crystal & space group & method & result \\
\hline
SrPd3S4 & Pm-3n & r2SCAN meta-GGA & real part ε_1 of the complex permittivity for 633 nm light 3.7; imaginary permittivity ε″ at 633 nm 14 \\
Sb2F13 & P-1 & r²SCAN+rVV10 & C11 27.2 GPa; C12 5.7 GPa; C13 10.1 GPa; C22 22.0 GPa; C23 11.5 GPa; C33 30.9 GPa \\